Calculated properties

Y2C3 (I-43d) (r2SCAN structure) was studied in r²SCAN+SOC + Boltzmann transport with a constant mean free path (remark: not checked against measurements), where its transverse ordinary magnetoresistance Δρ/ρ<sub>0</sub> (three-axis mean, B × mean free path = 100 T·nm) equals 3.3 %, its transverse ordinary magnetoresistance Δρ/ρ<sub>0</sub> (three-axis mean, B × mean free path = 1000 T·nm) equals 110 %, its longitudinal Lorentz-force magnetoresistance Δρ/ρ<sub>0</sub> (three-axis mean, B × mean free path = 100 T nm) equals 0.88 % and its longitudinal Lorentz-force magnetoresistance Δρ/ρ<sub>0</sub> (three-axis mean, B × mean free path = 1000 T nm) equals 10 %.
aqueous [In(NO3)2(H2O)4]⁺ (octahedral, singlet, ligand bound by 2 O; ligand, in any protonation state: nitrate) was studied in B3LYP-D4/C-PCM with no outer waters, where its O–H bond length for the most positively charged H equals 0.974 angstrom, its vibrational zero-point energy equals 349.0 kJ mol⁻¹ and its indium coordination number (CN) equals 6.
the reaction HCOOH* → CHOH* + O* on Mo(110) precovered with 8.9 Cl per nm² (1.12 nm² cell) was studied in r²SCAN+rVV10//rev-vdW-DF2 (remark: the same calculation in rev-vdW-DF2 missed its lab check on clean surfaces' barriers; the layer rearranges into a higher form than its reference, and a lower one may exist; any barrier to entering the layer is left out), where its transition-state energy relative to the gas-phase reactant equals -0.01 eV.
an antiparallel bilayer of HfS2 on H-MoTe2 in AbA CbA stacking (atomic planes listed from the bottom, A/B/C for anions, layers strained to share one in-plane unit cell) was studied in DFT (LDA) (remark: not checked against measurements; rough, as the gap is nearly or fully closed), where its calculated band gap equals 0.03 eV.